| Compound | Symmetry | Case | Theory | Remark | Result |
|---|---|---|---|---|---|
| H interstitial in amorphous Ga-Zn-O (Ga:Zn = 2:1) | - | 168-atom sample no. 8 | r2SCAN + transition-state theory | a learned potential made the glass; the activation energy is too high, to judge by measurements | log10 of the diffusion pre-exponential factor D0 in cm²/s, charge state +1, 100 to 400 °C -1.4 |
| SiF3-SiH2OH (Si cluster model), second transition state of Si-Si bond cleavage by HF2⁻ in aqueous solution | - | 3 further explicit waters, etchant at 1 mol/L, associative path; at this point: Si-F forms and H transfer | B3LYP-D4/C-PCM | - | distance between the central Si and the leaving Si 2.348 angstrom; magnitude of the imaginary frequency ν‡ 166 cm⁻¹; incipient Si–F bond length 2.359 angstrom; angle between the forming bond and the leaving-group bond 79 degrees |
| the gas-phase protolysis BBr(NH2)2 + NH3 → B(NH2)3 + HBr | - | - | transition-state theory with Eckart tunneling on CCSD(T)//ωB97X-D3(BJ) | the same calculation in ωB97M-V missed its lab check on rates; its basis overbinds saddles with such heavy atoms, so the barrier is probably too low | base-10 logarithm of the limiting high-pressure rate constant k∞ in cm³ molecule⁻¹ s⁻¹ at 100 °C -17.3; base-10 logarithm of the limiting high-pressure rate constant k∞ in cm³ molecule⁻¹ s⁻¹ at 200 °C -16.5; base-10 logarithm of the limiting high-pressure rate constant k∞ in cm³ molecule⁻¹ s⁻¹ at 300 °C -15.9; base-10 logarithm of the limiting high-pressure rate constant k∞ in cm³ molecule⁻¹ s⁻¹ at 400 °C -15.5 |
| the gas-phase protolysis WH2(O)Cl2 + H2 → WH3(O)Cl + HCl | - | - | ωB97X-D3(BJ) | - | length of the first reactant's tungsten–chlorine bond undergoing reaction 2.27 angstrom; W–Cl Mayer bond order in the first reactant (reacting bond) 1.09; Hirshfeld atomic charge on tungsten in reactant 1 0.60 e; interatomic distance of the second reactant's H–H bond involved in the reaction 0.76 angstrom; H-H Mayer bond order (reacting bond, second reactant) 1.00 |
| hydroxylated rutile SnO2(110), with 4.7 terminal OH and 4.7 bridging OH per nm² | - | ordered monolayer of the silanetriol C6H8O3Si (O-H* + R-Si(OH)3 → O-Si(OH)2R* + H2O, R = phenyl), 3.11 molecules per nm², 2 per cell | rev-vdW-DF2 | this kind of calculation missed its lab check; sensitive to the slab's thickness; such tilts were far too large; the silanes aren't cross-linked; includes a rearrangement of the surface | average chain tilt angle with respect to the surface normal 43 degrees |
| amorphous indium gallium zinc oxide with an atomic ratio of In:Ga:Zn = 5:1:6 | - | Zn atom (bonded to 4 O at 1.91 to 2.01 Å) (the lower in coupling of 2 such), defect-free, quenched sample 7 | DFT (r2SCAN) | such values missed their lab check; a learned potential made the glass | ⁶⁷Zn NMR quadrupolar coupling parameter C_Q 18.6 MHz; quadrupolar asymmetry 0.87 |
| monoclinic zirconium oxide | P21/c, No. 14 | Ag_Zr defect, charge +2, spin 1/2, about C1 symmetry, nucleus: O with 1 Ag at 2.02 Å and 2 Zr at 2.18 to 2.26 Å, 2.63 Å from the atom with the most spin | PBEsol on HSE06 geometries | a lower, rearranged state exists | ¹⁷O isotropic hyperfine coupling constant -6.38 MHz; uniaxial hyperfine constant b of the oxygen-17 nucleus (A∥ = a + 2b) -11.9 MHz; CQ(¹⁷O) -10.1 MHz; spin-up minus spin-down electron count in the atom's Voronoi cell 0.080 electrons |
| surface step Ir(CH2CHCH2)(CO)3* + O* → Ir(CH2CCH2)(CO)3* + OH* on an Ir(211) slab carrying 7.7 preadsorbed O atoms per nm² | - | 1.82 nm² cell | rev-vdW-DF2 | this method missed its lab check on clean surfaces' barriers; an adsorbed state may be short-lived; it may split as it lands; the barrier may be too high, as the path starts above the reactants' lowest state | activation energy relative to the separately adsorbed reactants 1.87 eV |
| Pd2Si | P-62m | Y on Si's site, the lowest of the inequivalent sites | DFT (r2SCAN) | - | q_Bader(Y) 1.73 e; magnetic moment on the Y atom 0 μ_B; relaxation volume 18.2 Å^3; minimum Y-Pd distance 2.71 angstrom; minimum Y-Si distance 3.22 angstrom |
| indium gallium oxide (amorphous, 1 In per 2 Ga) | - | In atom (bonded to 6 O at 2.02 to 2.50 Å), defect-free, quenched sample 7 | DFT (r2SCAN) | such values missed their lab check, which had only other elements; a learned potential made the glass | ¹¹⁵In quadrupolar coupling constant C_Q 287 MHz; quadrupolar asymmetry 0.85 |
| Mo(110)-(2×1) with 0.5 ML of O in threefold hollow sites | - | surface Mo atom (bonded to O and 10 Mo, and to O of the adsorbate; 1.1 Å below the adsorbate-free surface's top heavy atom) beside reacted dicobalt hexacarbonyl tert-butylacetylene (rearranged), coverage 0.55 per nm² | RPBE ΔSCF on r2SCAN+rVV10 geometries | its lab check passed, but had no case like this; other products may be lower | Mo 3d5/2 binding energy (referenced to the Fermi level, calibrated to one measured line) 228.20 eV; binding energy offset of the molybdenum 3d5/2 photoemission peak from the substrate's own peak 0.31 eV |
| Al0.5Ga0.5N (0001) surface, H-covered | - | reaction H* + H* → H2(g) (recombinative desorption) at two neighbouring top atoms (Ga-H and Ga-H), H on three top atoms in four, 1.02 nm² cell | r2SCAN+rVV10 | one random arrangement of the alloy | zero-point-energy contribution to the activation barrier -0.09 eV; change in zero-point energy on reaction to the separated products -0.15 eV |